DFT results

According to r²SCAN+rVV10, FeAsO3 (#148) has an atomic volume of 13.3 Å³ per atom.